- amorphous Ga-Zn oxide (Ga:Zn = 5:1), Ga atom (bonded to 4 O at 1.83 to 1.90 Å), defect-free, quenched sample 4: HSE06 on r2SCAN geometries (remark: such values missed their lab check; a learned potential made the glass) ⁷¹Ga C_Q 27.8 MHz
- amorphous In-Ga-Zn oxide (In:Ga:Zn = 1:3:6), Ga atom (bonded to 4 O; 2.65 Å from the defect) at interstitial H (charge -1; as a hydroxyl; nearest metals Zn at 2.4 Å, Ga at 2.4 Å, Zn at 2.5 Å, Zn at 2.6 Å and Ga at 2.6 Å): r2SCAN (remark: such values missed their lab check; a learned potential made the glass; metals trap two of the electrons, and in HSE06 such forms are almost never as stable as charge +1; includes a lasting rearrangement of the glass) ⁷¹Ga C_Q 16.9 MHz, electric field gradient asymmetry parameter 0.40
- amorphous GaZnO_x (Ga/Zn = 2/1), Ga atom (bonded to 4 O; 3.80 Å from the defect) at an O vacancy holding two H (charge 0; as two H on metals; the missing O was bonded to 2 Ga and 2 Zn; nearest metals Ga at 2.2 Å, Ga at 2.4 Å, Zn at 2.5 Å, Zn at 2.6 Å and Ga at 3.6 Å): HSE06 on r2SCAN geometries (remark: such values missed their lab check; a learned potential made the glass; the sign means little, as η is near 1) ⁷¹Ga C_Q -13.7 MHz
- amorphous In-Ga oxide (In:Ga = 1:1), Ga atom (bonded to 6 O; 3.62 Å from the defect) at interstitial H (charge -1; as H on metal; nearest metals In at 1.8 Å, In at 2.1 Å, Ga at 2.7 Å, In at 3.2 Å and Ga at 3.4 Å): LAK on r2SCAN geometries (remark: such values missed their lab check; a learned potential made the glass; usually not the lowest form at this charge; includes a lasting rearrangement of the glass) ⁷¹Ga C_Q -13.2 MHz
- amorphous phase of In-Ga-Zn-O with 3:2:1 cation stoichiometry, Ga atom (neighbours O at 1.84, 1.85 and 1.89 Å; H at 1.53 Å; nearest metal In at 3.00 Å; 1.53 Å from the defect) at interstitial H (charge -1; as H on metal; nearest metals Ga at 1.5 Å, In at 2.3 Å, Ga at 3.4 Å, Ga at 3.7 Å and Zn at 3.8 Å): r2SCAN (remark: such values missed their lab check; a learned potential made the glass; usually not the lowest form at this charge; includes a lasting rearrangement of the glass) ⁷¹Ga C_Q -29.9 MHz, electric field gradient asymmetry parameter 0.13
- amorphous In-Ga-Zn oxide (In:Ga:Zn = 2:3:1), Ga atom (bonded to 4 O; 2.77 Å from the defect) at interstitial H (charge -1; as a hydroxyl; nearest metals Ga at 2.4 Å, Ga at 2.5 Å, In at 2.6 Å, Ga at 2.8 Å and In at 3.2 Å): HSE06 on r2SCAN geometries (remark: such values missed their lab check; a learned potential made the glass; the structure isn't a minimum in HSE06; metals trap two of the electrons, and in HSE06 such forms are almost never as stable as charge +1) ⁷¹Ga C_Q 19.6 MHz
- amorphous phase of In-Ga-Zn-O with 1:2:1 cation stoichiometry, Ga atom (bonded to 4 O at 1.79 to 1.90 Å), defect-free quenched configuration #8: HSE06 on r2SCAN geometries (remark: such values missed their lab check; a learned potential made the glass) ⁷¹Ga C_Q 11.8 MHz
- amorphous GaZnO_x (Ga/Zn = 1/1), Ga atom (bonded to 4 O; 3.04 Å from the defect) at interstitial H (charge -1; as a hydroxyl; nearest metals Zn at 2.4 Å, Zn at 2.5 Å, Ga at 2.6 Å, Zn at 2.7 Å and Ga at 2.9 Å): r2SCAN (remark: such values missed their lab check; a learned potential made the glass; metals trap two of the electrons) ⁷¹Ga C_Q 16.5 MHz, electric field gradient asymmetry parameter 0.89
- amorphous In-Ga oxide (In:Ga = 1:5), Ga atom (bonded to 4 O; 2.38 Å from the defect) at an O vacancy (charge +2; the missing O was bonded to 3 Ga; nearest metals Ga at 1.8 Å, Ga at 2.3 Å, Ga at 2.4 Å, Ga at 2.5 Å and In at 3.5 Å): HSE06 on r2SCAN geometries (remark: such values missed their lab check; a learned potential made the glass) ⁷¹Ga C_Q -17.6 MHz
- amorphous InGaO_x (In/Ga = 1/2), Ga atom (bonded to 4 O; to 5 O without the defect; 2.13 Å from the defect) at an O vacancy (charge +2; the missing O was bonded to 3 Ga; nearest metals Ga at 2.0 Å, Ga at 2.1 Å, Ga at 2.2 Å, In at 3.2 Å and Ga at 3.7 Å): HSE06 on r2SCAN geometries (remark: such values missed their lab check; a learned potential made the glass; includes a lasting rearrangement of the glass) ⁷¹Ga C_Q -20.1 MHz
- amorphous In-Ga-Zn oxide (In:Ga:Zn = 2:1:3), Ga atom (bonded to 5 O; 2.70 Å from the defect) at an O vacancy (charge 0; the missing O was bonded to 3 In; nearest metals In at 1.9 Å, In at 2.0 Å, In at 2.6 Å, Ga at 2.7 Å and Ga at 3.2 Å): LAK on r2SCAN geometries (remark: such values missed their lab check; a learned potential made the glass) ⁷¹Ga C_Q 18.7 MHz
- amorphous phase of In-Ga-Zn-O with 1:4:1 cation stoichiometry, Ga atom (bonded to 5 O at 1.83 to 2.17 Å) (the higher in coupling of 2 such), defect-free quenched configuration #7: r2SCAN (remark: such values missed their lab check; a learned potential made the glass) ⁷¹Ga C_Q 21.5 MHz, electric field gradient asymmetry parameter 0.69
- amorphous GaZnO_x (Ga/Zn = 1/5), Ga atom (bonded to 5 O; to 4 O without the defect; 3.82 Å from the defect) at an O vacancy (charge +2; the missing O was bonded to 1 Ga and 3 Zn; nearest metals Ga at 2.0 Å, Zn at 2.1 Å, Zn at 2.6 Å, Zn at 2.7 Å and Ga at 3.2 Å): LAK on r2SCAN geometries (remark: such values missed their lab check; a learned potential made the glass) ⁷¹Ga C_Q 8.4 MHz
- amorphous phase of In-Ga-Zn-O with 2:1:2 cation stoichiometry, Ga atom (bonded to 4 O; 3.54 Å from the defect) at interstitial H (charge -1; as H on metal; nearest metals In at 1.8 Å, In at 2.2 Å, Ga at 2.7 Å, Zn at 2.8 Å and Ga at 2.9 Å): LAK on r2SCAN geometries (remark: such values missed their lab check; a learned potential made the glass; usually not the lowest form at this charge) ⁷¹Ga C_Q -8.2 MHz
- amorphous Ga-Zn oxide (Ga:Zn = 1:2), Ga atom (bonded to 4 O; 3.62 Å from the defect) at an O vacancy holding two H (charge 0; as two H on metals; the missing O was bonded to 4 Zn; nearest metals Zn at 1.6 Å, Zn at 1.8 Å, Zn at 2.3 Å, Zn at 2.6 Å and Zn at 3.4 Å): LAK on r2SCAN geometries (remark: such values missed their lab check; a learned potential made the glass) ⁷¹Ga C_Q -13.1 MHz
- amorphous phase of In-Ga-Zn-O with 4:2:3 cation stoichiometry, Ga atom (neighbours O at 1.82, 1.86 and 1.93 Å; H at 1.56 Å; nearest metal Zn at 2.84 Å; 1.56 Å from the defect) at an O vacancy holding one H (charge -1; as H on metal; the missing O was bonded to 1 In, 1 Ga and 1 Zn; nearest metals Ga at 1.8 Å, Zn at 2.5 Å, In at 2.6 Å, Zn at 3.0 Å and In at 3.5 Å): HSE06 on r2SCAN geometries (remark: such values missed their lab check; a learned potential made the glass; it may ionize in a larger cell; metals trap two of the electrons, and in HSE06 such forms are almost never as stable as charge +1; the sign means little, as η is near 1) ⁷¹Ga C_Q 28.2 MHz, electric field gradient asymmetry parameter 0.91